DFT results

r2SCAN run on Cr4GaTe8 (F-43m, No. 216) finished: density ρ = 5.97 g cm⁻³, E_compound − E_competing phases = 6 meV/atom, cohesive energy per atom = 3.12 eV per atom, DOS at the Fermi level = 0.38 per eV per atom
r2SCAN run on La4Mg3Al (R-3m) finished: density ρ = 4.48 g cm⁻³, E_compound − E_competing phases = 17 meV/atom, cohesive energy per atom = 3.25 eV per atom, DOS at the Fermi level = 1.09 per eV per atom
r²SCAN+rVV10 run on ZnCu2SiTe3S (Cm, No. 8) finished: density ρ = 5.54 g cm⁻³, E_compound − E_competing phases = 45 meV/atom, cohesive energy per atom = 3.46 eV per atom
r²SCAN+rVV10 run on LiAsF6·3H2O (P63mc) finished: density ρ = 2.65 g cm⁻³, E_compound − E_competing phases = -4 meV/atom, cohesive energy per atom = 3.72 eV per atom
r2SCAN run on Ga2Fe6B (Fm-3m, No. 225) finished: density ρ = 7.60 g cm⁻³, E_compound − E_competing phases = 146 meV/atom, cohesive energy per atom = 4.44 eV per atom, DOS at the Fermi level = 0.80 per eV per atom
r2SCAN run on Ag3AsSe4 (Pmn21, No. 31) finished: density ρ = 5.86 g cm⁻³, E_compound − E_competing phases = 24 meV/atom, cohesive energy per atom = 2.81 eV per atom
r2SCAN run on Nb2Cu3O8 (P-1, No. 2) finished: density ρ = 5.59 g cm⁻³, E_compound − E_competing phases = 28 meV/atom, cohesive energy per atom = 5.52 eV per atom
r2SCAN run on Sn2CuK (Cmcm, No. 63) finished: density ρ = 5.13 g cm⁻³, E_compound − E_competing phases = 27 meV/atom, cohesive energy per atom = 2.96 eV per atom, DOS at the Fermi level = 0.23 per eV per atom
r2SCAN run on MgSnO3 (R3c) finished: density ρ = 5.70 g cm⁻³, E_compound − E_competing phases = 6 meV/atom, cohesive energy per atom = 5.01 eV per atom
r2SCAN run on Ga4Ag4Ca3 (Immm, No. 71), non-spin-polarized finished: density ρ = 5.85 g cm⁻³, cohesive energy per atom = 3.01 eV per atom, DOS at the Fermi level = 0.442 per eV per atom
r2SCAN run on Hf3Co8Ga (R3m) finished: density ρ = 11.25 g cm⁻³, E_compound − E_competing phases = 58 meV/atom, cohesive energy per atom = 5.23 eV per atom, DOS at the Fermi level = 0.87 per eV per atom
r²SCAN+rVV10 run on Ag4Y3Ge4 (Immm, No. 71) finished: density ρ = 7.52 g cm⁻³, E_compound − E_competing phases = 10 meV/atom, cohesive energy per atom = 4.41 eV per atom, DOS at the Fermi level = 0.21 per eV per atom